First-principles data

Cu replacing Al at the coincidence-site interface joining the (110) face of NiAl to a graphene bilayer, one solute atom in 1.04 nm², cells matched 9:20 at the surfaces, in-plane twist 30°, graphene strains 0.8% and -1.2%
functional: r2SCAN+rVV10
remark: not checked against measurements; an idealized interface, with no sites tried inside the graphene
free-surface segregation energy from a substitutional site in bulk NiAl (negative if bound) (solute on the NiAl fracture surface): 0.14 eV

Cu_Ni at the CSL interface between NiAl(110) and wurtzite AlN(0001̄) with N termination of the AlN, 0.93 nm² of interface per solute atom, surface cell ratio 8:11, relative rotation 12.4°, residual AlN strain 3.7% / -2.7%
functional: r2SCAN
remark: not checked against measurements; an idealized interface, with no sites tried inside the AlN; the conductor would break within itself first; includes a transfer of charge that parted faces wouldn't have
free-surface segregation energy from a substitutional site in bulk NiAl (negative if bound) (solute on the AlN fracture surface): -0.43 eV

substitutional W_Al at the coincidence boundary between NiAl (110) and bcc Ta (110), 1 solute per 0.70 nm², 2:3 surface unit cell match, twist angle 0°, Ta strain 0.1% and 0.1%
functional: r2SCAN
remark: not checked against measurements; an idealized interface, with no sites tried inside the Ta; the conductor would break within itself first
free-surface segregation energy from a substitutional site in bulk NiAl (negative if bound) (solute on the NiAl fracture surface): -0.38 eV